Crystal & Space group & System & Theory & Remark & Result \\
\hline
4H-SiC & P63mc & interstitial C next to interstitial N, 4H polytype, charge 0, spin 1/2, about C1 symmetry & r²SCAN on HSE06 geometries & this charge is never the stable one & net spin on all the C atoms 0.77 electrons; net spin on all the N atoms 0.01 electrons; net spin on all the Si atoms 0.22 electrons \\
α-quartz SiO2 & P3221 & C on O's site, charge 0, spin 1, about C1 symmetry & DD-PBE0 on HSE06 geometries & - & net spin on all the C atoms 1.73 electrons; net spin on all the O atoms 0.19 electrons; net spin on all the Si atoms 0.09 electrons \\
silicon (Si) & - & C-vacancy complex (VSi–CSi), spin-1/2 defect with charge +1 in a roughly C_3v configuration & DD-PBE0 on HSE06 geometries & sensitive to the k-mesh & net spin on all the C atoms 0.45 electrons; net spin on all the Si atoms 0.55 electrons \\
carbon (C) & Fd-3m, cubic & N interstitial defect (N_i), charge state 0, total spin 1/2, approximate point group C2v & PBEsol on HSE06 geometries & - & net spin on all the C atoms 0.99 electrons; net spin on all the N atoms 0.01 electrons \\
beta-silicon nitride & - & O–C defect pair (O_i–C_N), q = 0, S = 1/2, 3-fold coordinated N site with a mean Si–N distance of 1.74 Å, approximate Cs symmetry & r²SCAN on HSE06 geometries & - & net spin on all the C atoms 0.13 electrons; net spin on all the N atoms 0.12 electrons; net spin on all the O atoms 0.63 electrons; net spin on all the Si atoms 0.11 electrons \\